* Si (silicon), Au_{Si}-Bi_{Si} complex, charge +1, spin 3/2, about C3v symmetry, nucleus: Au with 3 Si at 2.41 Å and 1 Bi at 2.75 Å, part of the defect and with the most spin: r2SCAN on HSE06 geometries (remark: the ground state is unsure) Voronoi spin population of the atom 0.424 electrons
* 4H-silicon carbide, Be_{Si}-Sc_{Si} complex, 4H polytype, charge -2, spin 1/2, on the hexagonal site of Si and the quasi-cubic site of Si, about Cs symmetry, nucleus: Si with 4 C at 1.83 to 1.90 Å, 1.83 Å from the atom with the most spin, mean of 2 alike: PBEsol on HSE06 geometries Voronoi spin population of the atom 0.009 electrons
* HfO₂ (hafnium oxide) (#29), C_{O}-Vac_{O} complex, charge +1, spin 1/2, on the O site with 4 Hf at a mean 2.18 Å and the O site with 4 Hf at a mean 2.18 Å, about C1 symmetry, nucleus: Hf with 7 O at 2.02 to 2.25 Å, 4.45 Å from the atom with the most spin: PBEsol on HSE06 geometries (remark: this charge is never the stable one; the electron may be partly the host's own) Voronoi spin population of the atom 0.009 electrons
* HfZrO4 (Pc), Ga on Hf's site next to Y on Hf's site, polar orthorhombic phase, Hf and Zr in alternate (001) planes, charge -1, spin 1/2, about C1 symmetry, nucleus: Y with 7 O at 2.15 to 2.52 Å, part of the defect, 2.52 Å from the atom with the most spin: HSE (remark: a lower, rearranged state exists) Voronoi spin population of the atom 0.002 electrons, Np↑ − Np↓ in the atom's PAW sphere 0.003 electrons, Nd↑ − Nd↓ in the atom's PAW sphere -0.001 electrons, f-projected spin magnetization within the atom's PAW sphere 0.002 electrons
* zinc-blende Si₀.₅Ge₀.₅ (#216), Hg_{Si} defect, an ordered alloy, charge -1, spin 1/2, about Cs symmetry, nucleus: Ge with 3 Si at 2.36 to 2.39 Å and 1 Hg at 2.51 Å, 4.1 Å from the atom with the most spin, mean of 2 alike: HSE (remark: sensitive to the k-mesh) Voronoi spin population of the atom 0.038 electrons, s-orbital spin population in the atom's PAW sphere 0.002 electrons, Np↑ − Np↓ in the atom's PAW sphere 0.020 electrons, Nd↑ − Nd↓ in the atom's PAW sphere 0.002 electrons